rhombohedral BiFeO₃ in R3c, #161 / WC / largest local spin magnetic moment μ_spin 3.475 μB [experiment: ordered moment = 3.8 μB (for Fe, approximate)]
orthorhombic LuFeO₃(100) surface, 5.5 Å film / HSE06 hybrid DFT (remark: doubtful: the result may have an error that comes from the set-up or the analysis) / largest local spin magnetic moment μ_spin 4.001 μB
trigonal CrCdO₆I in P312, #149 / r2SCAN+rVV10 (remark: not the ground state) / largest local spin magnetic moment μ_spin 2.500 μB
rhombohedral LiTl₂TiCl₆(101̄0) surface in R3̄, #148, 4.0 Å film / r2SCAN meta-GGA / largest local spin magnetic moment μ_spin 0.833 μB
Y2V2O7 in C2/m, (110) surface, 10.7 Å film / HISS / largest local spin magnetic moment μ_spin 1.472 μB
rhombohedral LiSc₂NbO₆ in R3, #146, molybdenum substituting for niobium, 1 in 4 / r2SCAN meta-GGA (remark: doubtful: differences from other cells or methods may come from unequal k-meshes, smearings or other settings) / largest local spin magnetic moment μ_spin 0.526 μB
ferroelectric orthorhombic ZrO₂, indium substituting for zirconium, 1 in 8 / r2SCAN meta-GGA (remark: doubtful: the cell may not be fully relaxed) / largest local spin magnetic moment μ_spin 0.189 μB
MgV2O5 in Cmcm / PBEsol+U / largest local spin magnetic moment μ_spin 0.720 μB
orthorhombic ZnCrAlS₄ in Imma, #74 / vdW-DF-cx / largest local spin magnetic moment μ_spin 2.996 μB
ScNi2AsO6 in R3 / revTPSS / largest local spin magnetic moment μ_spin 1.514 μB
monoclinic Co₂Pt₃Ni₄(100) surface in C2/m, #12, 10.4 Å film / HISS (remark: doubtful: the run may have ended in a false, metastable or unconverged electronic or spin state) / largest local spin magnetic moment μ_spin 2.587 μB
cubic K₃ReH₆(110) surface in Fm3̄m, #225, 6.0 Å film / GGA-PBEsol (remark: doubtful) / largest local spin magnetic moment μ_spin 1.152 μB
CsRbCdNiF6 in F-43m / B1WC (remark: not the ground state) / largest local spin magnetic moment μ_spin 1.754 μB / Rb₂CdNiF₆–Cs₂CdNiF₆ mixing energy (Fm3̄m endmembers as reference) 2.172 meV/atom
Li8TeSe3O16 in P2, neutral Li vacancy (site 5 of 5), 28-atom cell / GGA-PBEsol (remark: doubtful: the cell, or its vacuum, may be too small for this result) / largest local spin magnetic moment μ_spin 0.401 μB
monoclinic SrCuMnSe₃(010) surface in P2₁/m, #11, 3.9 Å film / HSE06 hybrid DFT / largest local spin magnetic moment μ_spin 4.110 μB
rhombohedral NiGeO₃(0001) surface in R3̄, #148, 9.1 Å film / vdW-DF-cx / largest local spin magnetic moment μ_spin 1.570 μB